DFT results

PBEsol gives Pca2₁ ZrO2 with 3.12% Pb on cation sites, compensated by vacancies on 1.56% of O sites (0 GPa, Zr31PbO63 quasirandom supercell, single configuration, single domain, 1-axis on the long axis, 3-axis on the polarization vector as defined from cubic fluorite) (remark: not checked against measurements) a piezoelectric constant d33 of -2.2 pm/V, a piezoelectric constant d31 of -2.4 pm/V, a piezoelectric constant d32 of -3.9 pm/V, a piezoelectric constant d15 of -3.2 pm/V, a piezoelectric constant d24 of 9.6 pm/V and a piezoelectric constant d33,f of a clamped film (along c) of -4.25 pm/V.
r2SCAN predicts that Mg-Ta co-doped wurtzite AlN with 8.33% Mg and 4.17% Ta on the cation sites (no applied stress, one SQS realization with cell contents Al42Mg4Ta2N48, uniformly poled (one domain)) (remark: the same calculation in r2SCAN+rVV10 missed its lab check) has a piezoelectric constant d33 of 6.8 pm/V, a piezoelectric constant d31 of -2.6 pm/V, a piezoelectric constant d15 of -2.5 pm/V and a piezoelectric constant d33,f of a clamped film (along c) of 5.05 pm/V.
r2SCAN predicts that Pca2₁ ZrO2 with Y on 6.25% and Nb on 6.25% of the cation sites (0 GPa, Zr28Y2Nb2O64 quasirandom supercell, single configuration, single domain, 1-axis on the long axis, 3-axis on the polarization vector as defined from cubic fluorite) (remark: not checked against measurements) has a piezoelectric constant d33 of -2.0 pm/V, a piezoelectric constant d31 of -4.9 pm/V, a piezoelectric constant d32 of -3.0 pm/V, a piezoelectric constant d15 of -4.1 pm/V, a piezoelectric constant d24 of 9.6 pm/V and a piezoelectric constant d33,f of a clamped film (along c) of -4.32 pm/V.
r2SCAN gives polar orthorhombic (Pca21) ZrO2 with Y on 6.25% of the cation sites and compensating vacancies on 1.56% of the O sites, with the dopants filling adjacent cation planes in turn, normal to the polar phase's c axis (stress-free, Zr30Y2O63 cell, single domain, axis 1 the long one and 3 along the polarization as counted from fluorite) (remark: not checked against measurements) a piezoelectric constant d33 of 0.1 pm/V, a piezoelectric constant d31 of -0.9 pm/V, a piezoelectric constant d32 of -4.2 pm/V, a piezoelectric constant d15 of -1.8 pm/V, a piezoelectric constant d24 of 13.9 pm/V and a piezoelectric constant d33,f of a clamped film (along c) of -1.54 pm/V.
r2SCAN gives Pca2₁ ZrO2 with 3.12% Be on cation sites, compensated by vacancies on 1.56% of O sites (0 GPa, Zr31BeO63 quasirandom supercell, single configuration, single domain, 1-axis on the long axis, 3-axis on the polarization vector as defined from cubic fluorite) (remark: not checked against measurements; uncertain, as one strain is very soft) a piezoelectric constant d33 of -4.4 pm/V, a piezoelectric constant d31 of -2.4 pm/V, a piezoelectric constant d32 of -4.3 pm/V, a piezoelectric constant d15 of -0.7 pm/V and a piezoelectric constant d24 of 9.4 pm/V.
LDA gives Sr-Si co-doped wurtzite AlN with 8.33% Sr and 8.33% Si on the cation sites (no applied stress, one SQS realization with cell contents Al40Sr4Si4N48, uniformly poled (one domain)) (remark: the same calculation in r2SCAN+rVV10 missed its lab check) a piezoelectric constant d33 of 6.1 pm/V, a piezoelectric constant d31 of -2.6 pm/V, a piezoelectric constant d15 of -4.8 pm/V and a piezoelectric constant d33,f of a clamped film (along c) of 4.30 pm/V.
r2SCAN+rVV10 predicts that wurtzite AlN doped with Hf (12.5% of cation sites), charge-compensated by cation vacancies (4.17% of cation sites) (no applied stress, one SQS realization with cell contents Al40Hf6N48, uniformly poled (one domain)) (remark: this method missed its lab check) has a piezoelectric constant d33 of 12.9 pm/V, a piezoelectric constant d31 of -4.3 pm/V, a piezoelectric constant d15 of -2.3 pm/V and a piezoelectric constant d33,f of a clamped film (along c) of 9.20 pm/V.
HSE06 predicts that wurtzite AlN in which Be replaces 6.25% of the cations and 2.08% of the N sites are left vacant for charge compensation (no applied stress, one SQS realization with cell contents Al45Be3N47, uniformly poled (one domain)) (remark: the same calculation in r2SCAN+rVV10 missed its lab check) has a piezoelectric constant d33 of 5.7 pm/V, a piezoelectric constant d31 of -2.2 pm/V, a piezoelectric constant d15 of -2.4 pm/V and a piezoelectric constant d33,f of a clamped film (along c) of 4.34 pm/V.
PBEsol predicts that Mg-Si co-doped wurtzite Al0.67Sc0.33N with 8.33% Mg and 8.33% Si on the cation sites (no applied stress, one SQS realization with cell contents Al24Sc16Si4Mg4N48, uniformly poled (one domain)) (remark: the same calculation in r2SCAN+rVV10 missed its lab check) has a piezoelectric constant d33 of 37.3 pm/V, a piezoelectric constant d31 of -13.1 pm/V, a piezoelectric constant d15 of -2.8 pm/V and a piezoelectric constant d33,f of a clamped film (along c) of 17.06 pm/V.
LDA predicts that polar orthorhombic (Pca21) Hf0.5Zr0.5O2 with La on 12.5% of the cation sites, Ge on 6.25% of the cation sites and compensating vacancies on 3.12% of the O sites (stress-free, one quasi-random Hf13Zr13La4Ge2O62 cell, single domain, axis 1 the long one and 3 along the polarization as counted from fluorite) (remark: not checked against measurements; the polar phase is strongly distorted) has a piezoelectric constant d33 of -1.4 pm/V, a piezoelectric constant d31 of 2.9 pm/V, a piezoelectric constant d32 of -1.1 pm/V, a piezoelectric constant d15 of 13.1 pm/V, a piezoelectric constant d24 of 25.3 pm/V and a piezoelectric constant d33,f of a clamped film (along c) of -1.01 pm/V.
LDA predicts that Pca2₁ Hf0.5Zr0.5O2 with 12.5% Sb on cation sites, compensated by vacancies on 3.12% of O sites (0 GPa, Hf14Zr14Sb4O62 quasirandom supercell, single configuration, single domain, 1-axis on the long axis, 3-axis on the polarization vector as defined from cubic fluorite) (remark: not checked against measurements; uncertain, as one strain is very soft; functionals disagree widely) has a piezoelectric constant d33 of -3.3 pm/V.
LDA gives Pca2₁ Hf0.5Zr0.5O2 with La on 12.5% and Nb on 12.5% of the cation sites (0 GPa, Hf12Zr12La4Nb4O64 quasirandom supercell, single configuration, single domain, 1-axis on the long axis, 3-axis on the polarization vector as defined from cubic fluorite) (remark: not checked against measurements; uncertain, as one strain is very soft; linear only in small strains) a piezoelectric constant d33 of -9.4 pm/V, a piezoelectric constant d31 of -3.5 pm/V, a piezoelectric constant d32 of 0.0 pm/V, a piezoelectric constant d15 of -3.3 pm/V and a piezoelectric constant d24 of 11.7 pm/V.
r2SCAN predicts that wurtzite AlN with Mg on 25% of the cation sites and Ge on 25% of the cation sites (stress-free, one quasi-random Al24Mg12Ge12N48 cell, single domain) (remark: the same calculation in r2SCAN+rVV10 missed its lab check) has a piezoelectric constant d33 of 5.0 pm/V, a piezoelectric constant d31 of -2.2 pm/V, a piezoelectric constant d15 of -2.9 pm/V and a piezoelectric constant d33,f of a clamped film (along c) of 3.76 pm/V.
LDA predicts that polar orthorhombic HfO2 containing Sn on 3.12% of cation sites and uncompensated V_O on 3.12% of O sites (0 GPa, Hf31SnO62 quasirandom supercell, single configuration, single domain, 1-axis on the long axis, 3-axis on the polarization vector as defined from cubic fluorite) (remark: not checked against measurements) has a piezoelectric constant d33 of -2.2 pm/V, a piezoelectric constant d31 of -1.7 pm/V, a piezoelectric constant d32 of -2.5 pm/V, a piezoelectric constant d15 of -1.8 pm/V, a piezoelectric constant d24 of 7.0 pm/V and a piezoelectric constant d33,f of a clamped film (along c) of -3.58 pm/V.
HSE06 gives B-Lu co-doped wurtzite AlN with 4.17% B and 4.17% Lu on the cation sites (no applied stress, one SQS realization with cell contents Al44B2Lu2N48, uniformly poled (one domain)) (remark: the same calculation in r2SCAN+rVV10 missed its lab check) a piezoelectric constant d33 of 5.8 pm/V, a piezoelectric constant d31 of -2.4 pm/V, a piezoelectric constant d15 of -2.6 pm/V and a piezoelectric constant d33,f of a clamped film (along c) of 4.24 pm/V.
PBEsol predicts that Pca2₁ ZrO2 with 9.38% Ni on cation sites, compensated by vacancies on 4.69% of O sites (0 GPa, Zr29Ni3O61 quasirandom supercell, single configuration, single domain, 1-axis on the long axis, 3-axis on the polarization vector as defined from cubic fluorite) (remark: not checked against measurements) has a piezoelectric constant d33 of -0.9 pm/V, a piezoelectric constant d31 of 8.7 pm/V, a piezoelectric constant d32 of -4.8 pm/V, a piezoelectric constant d15 of 6.6 pm/V, a piezoelectric constant d24 of 23.6 pm/V and a piezoelectric constant d33,f of a clamped film (along c) of -0.99 pm/V.
HSE06 predicts that polar orthorhombic HfO2 containing Si on 3.12% of cation sites and uncompensated V_O on 3.12% of O sites (0 GPa, Hf31SiO62 quasirandom supercell, single configuration, single domain, 1-axis on the long axis, 3-axis on the polarization vector as defined from cubic fluorite) (remark: not checked against measurements) has a piezoelectric constant d33 of -2.6 pm/V, a piezoelectric constant d31 of -3.6 pm/V, a piezoelectric constant d32 of -0.7 pm/V, a piezoelectric constant d15 of -3.2 pm/V, a piezoelectric constant d24 of 9.4 pm/V and a piezoelectric constant d33,f of a clamped film (along c) of -3.73 pm/V.
LDA predicts that polar orthorhombic (Pca21) HfO2 with Ce on 6.25% of the cation sites (stress-free, one quasi-random Hf30Ce2O64 cell, single domain, axis 1 the long one and 3 along the polarization as counted from fluorite) (remark: not checked against measurements) has a piezoelectric constant d33 of -2.9 pm/V, a piezoelectric constant d31 of -1.2 pm/V, a piezoelectric constant d32 of -1.8 pm/V, a piezoelectric constant d15 of -1.2 pm/V, a piezoelectric constant d24 of 7.7 pm/V and a piezoelectric constant d33,f of a clamped film (along c) of -4.00 pm/V.
HSE06 predicts that dysprosium-doped wurtzite AlN (8.33% of cation sites) (no applied stress, one SQS realization with cell contents Al44Dy4N48, uniformly poled (one domain)) (remark: the same calculation in r2SCAN+rVV10 missed its lab check) has a piezoelectric constant d33 of 7.3 pm/V, a piezoelectric constant d31 of -3.0 pm/V, a piezoelectric constant d15 of -3.0 pm/V and a piezoelectric constant d33,f of a clamped film (along c) of 5.12 pm/V.
r2SCAN+rVV10 predicts that orthorhombic (oIII, Pca2_1) Hf0.25Zr0.75O2 with 3.12% of its oxygen sites left vacant without charge compensation (0 GPa, Zr24Hf8O62 quasirandom supercell, single configuration, single domain, 1-axis on the long axis, 3-axis on the polarization vector as defined from cubic fluorite) (remark: not checked against measurements) has a piezoelectric constant d33 of -4.2 pm/V, a piezoelectric constant d31 of -1.7 pm/V, a piezoelectric constant d32 of -2.5 pm/V, a piezoelectric constant d15 of -2.6 pm/V, a piezoelectric constant d24 of 7.7 pm/V and a piezoelectric constant d33,f of a clamped film (along c) of -5.63 pm/V.
PBEsol gives polar orthorhombic (Pca21) HfO2 with Gd on 6.25% of the cation sites and Nb on 6.25% of the cation sites (stress-free, one quasi-random Hf28Gd2Nb2O64 cell, single domain, axis 1 the long one and 3 along the polarization as counted from fluorite) (remark: not checked against measurements) a piezoelectric constant d33 of -2.2 pm/V, a piezoelectric constant d31 of -3.1 pm/V, a piezoelectric constant d32 of -1.9 pm/V, a piezoelectric constant d15 of -2.8 pm/V, a piezoelectric constant d24 of 8.6 pm/V and a piezoelectric constant d33,f of a clamped film (along c) of -3.85 pm/V.
PBEsol gives gadolinium-doped wurtzite GaN (50% of cation sites) (no applied stress, one SQS realization with cell contents Ga24Gd24N48, uniformly poled (one domain)) (remark: the same calculation in r2SCAN+rVV10 missed its lab check; uncertain, as one strain is very soft) a piezoelectric constant d33 of 34.3 pm/V, a piezoelectric constant d31 of -15.2 pm/V and a piezoelectric constant d15 of -3.5 pm/V.
r2SCAN gives lanthanum-doped wurtzite Al0.83Sc0.17N (4.17% of cation sites) (no applied stress, one SQS realization with cell contents Al38Sc8La2N48, uniformly poled (one domain)) (remark: the same calculation in r2SCAN+rVV10 missed its lab check) a piezoelectric constant d33 of 9.3 pm/V, a piezoelectric constant d31 of -3.8 pm/V, a piezoelectric constant d15 of -3.9 pm/V and a piezoelectric constant d33,f of a clamped film (along c) of 6.15 pm/V.
HSE06 gives Hf0.5Zr0.5O2 (polar orthorhombic, Pca2_1) with Al on 6.25% of cation sites and O-site vacancies of which 1.56% of O sites are compensating and 1.56% uncompensated (0 GPa, Hf15Zr15Al2O62 quasirandom supercell, single configuration, single domain, 1-axis on the long axis, 3-axis on the polarization vector as defined from cubic fluorite) (remark: not checked against measurements) a piezoelectric constant d33 of -1.6 pm/V, a piezoelectric constant d31 of -5.1 pm/V, a piezoelectric constant d32 of -1.4 pm/V, a piezoelectric constant d15 of -7.1 pm/V, a piezoelectric constant d24 of 10.3 pm/V and a piezoelectric constant d33,f of a clamped film (along c) of -3.21 pm/V.